GGA-PBE predicts that GeC3Si6 (Cm) (remark: doubtful: the cell and its end members may not have kept one structure) has a mixing energy relative to Ge2Si3 and C2Si3 in the Cm structure of -89.66 meV per atom.